Simulation summary

trigonal HfMoTe$_{6}$Zr [#156] | rVV10 | mean atomic volume 29.3 Å3/atom
orthorhombic Cd$_{7}$S$_{4}$SeTe$_{2}$ [#44] | HSE06 hybrid DFT | Te–neighbour distance averaged over the 4 closest atoms 2.808 Å
tetragonal Mo$_{3}$Nb$_{4}$W [#123] | PET-MAD-S 1.6 (machine-learned potential) | mean atomic volume 16.9 Å3/atom
SiS2-type beryllium iodide | DD-PBE0 | computed VBM–CBM gap 5.63 eV
cubic LiNaSe [#216] | DFT (PBEsol) (remark: without LO-TO splitting) | maximum zone-center phonon frequency (no LO-TO splitting) 246 cm-1
tetragonal B$_{2}$MoTi$_{2}$ [#127] | DFT-LDA | average DOS within approximately ±0.2 eV of the Fermi level 0.490 states/eV per atom
rhombohedral Cd$_{2}$O$_{6}$SrTe [#148] | r2SCAN+D4 | E$_{f}$ -1.74 eV/atom
tetragonal S$_{4}$SnZn$_{3}$ [#121] | r2SCAN meta-GGA | mean atomic volume 22.5 Å3/atom
orthorhombic AlN$_{3}$Y$_{2}$ [#71], +2.4% biaxial strain in the (010) plane | optB86b-vdW | energy relative to the unstrained structure 15.20 meV per atom | average of the two in-plane principal stresses (tension taken as positive) 7.820 GPa
orthorhombic C$_{2}$CaCu [#38] | MACE-MPA-0 (machine-learned potential) (remark: without LO-TO splitting) | maximum zone-center phonon frequency (no LO-TO splitting) 1619 cm-1
tetragonal BeMgP$_{4}$Si$_{2}$ [#82] | r2SCAN meta-GGA | effective mass of electrons 0.38 m_0
Cs3KLi2P2 [Pm], +2.25% shear strain between [001] and [010] | PET-OMAD-S (machine-learned potential) | energy relative to the unstrained structure 0.443 meV per atom | shear stress σ$_{s}$ 0.193 GPa